DFT results

SnSi3C4 [P-43m] / MACE-MPA-0 (machine-learned potential) / shear modulus (Hill average): 116.1 GPa / Young's modulus (Hill average): 285.4 GPa / elastic constant C11: 279.6 GPa / elastic constant C12: 123.4 GPa / elastic constant C44: 151.5 GPa / Poisson's ratio (Hill average): 0.229
rock salt GeSe [Fm$\bar{3}$m, #225] / r²SCAN / shear modulus (Hill average): 49.75 GPa / Young's modulus (Hill average): 118.5 GPa / elastic constant C11: 176.4 GPa / elastic constant C12: 7.51 GPa / elastic constant C44: 34.39 GPa / Poisson's ratio (Hill average): 0.191
Hg$_4$MgSeTe$_4$ [I$\bar{4}$, #82] / SevenNet-l3i5 (machine-learned potential) / shear modulus (Hill average): 12.14 GPa / Young's modulus (Hill average): 32.73 GPa / elastic constant C11: 48.69 GPa / elastic constant C12: 27.32 GPa / elastic constant C13: 31.29 GPa / elastic constant C33: 45.16 GPa
S$_3$Se$_2$Zn$_5$ [I$\bar{4}$m2, #119] / Stillinger-Weber (force field) / shear modulus (Hill average): 27.89 GPa / Young's modulus (Hill average): 74.87 GPa / elastic constant C11: 121.4 GPa / elastic constant C12: 53.89 GPa / elastic constant C13: 62.79 GPa / elastic constant C33: 109.0 GPa
InO$_3$Sc [R32, #155], R32-type order, 88% pairs of dissimilar atoms / GGA-PBEsol / shear modulus (Hill average): 68.90 GPa / Young's modulus (Hill average): 182.9 GPa / highest zone-centre vibration of the computed cell: 630.0 cm⁻¹ / energy relative to the R3c order: 2.564 meV/atom
Nb$_3$P$_5$Ta$_2$ [R$\bar{3}$m, #166] / PET-OMAD-S (machine-learned potential) / shear modulus (Hill average): 67.59 GPa / Young's modulus (Hill average): 179.6 GPa / elastic constant C11: 247.0 GPa / elastic constant C12: 131.2 GPa / elastic constant C13: 143.2 GPa / elastic constant C33: 241.8 GPa
chalcopyrite GeSb$_2$Zn [I$\bar{4}$2d, #122] / PET-OMAD-S (machine-learned potential) / shear modulus (Hill average): 24.81 GPa / Young's modulus (Hill average): 63.76 GPa / elastic constant C11: 70.71 GPa / elastic constant C12: 38.74 GPa / elastic constant C13: 38.55 GPa / elastic constant C33: 71.48 GPa
GaIn$_2$Sb$_3$ [P3m1, #156] / PBE+D3(BJ) / shear modulus (Hill average): 22.08 GPa / Young's modulus (Hill average): 56.67 GPa / elastic constant C11: 75.76 GPa / elastic constant C12: 28.58 GPa / elastic constant C13: 24.25 GPa / elastic constant C33: 86.47 GPa
Si$_{11}$Sn [R3, #146], fixed GeSi$_{11}$ cell / DFT-LDA / shear modulus (Hill average): 57.83 GPa / Young's modulus (Hill average): 146.6 GPa / elastic constant C11: 192.9 GPa / elastic constant C12: 66.47 GPa / elastic constant C13: 50.81 GPa
DyScTe$_2$ [R$\bar{3}$m, #166] / SevenNet-0 (machine-learned potential) / shear modulus (Hill average): 21.22 GPa / Young's modulus (Hill average): 56.91 GPa / elastic constant C11: 94.39 GPa / elastic constant C12: 35.37 GPa / elastic constant C13: 53.62 GPa / elastic constant C33: 64.68 GPa
Ni$_3$Zn [Pm$\bar{3}$m, #221] / MACE-MPA-0 (machine-learned potential) / shear modulus (Hill average): 67.46 GPa / Young's modulus (Hill average): 177.7 GPa / elastic constant C11: 205.9 GPa / elastic constant C12: 139.6 GPa / elastic constant C44: 108.1 GPa / Poisson's ratio (Hill average): 0.317
Al$_4$GaP$_5$ [Cm, #8] / PET-OMAD-S+D3(BJ) (machine-learned potential) / shear modulus (Hill average): 42.80 GPa / Young's modulus (Hill average): 110.3 GPa / Poisson's ratio (Hill average): 0.289 / Vickers hardness (empirical estimate): 6.463 GPa / longitudinal speed of sound in a polycrystal: 7.202 km/s / transverse speed of sound in a polycrystal: 3.926 km/s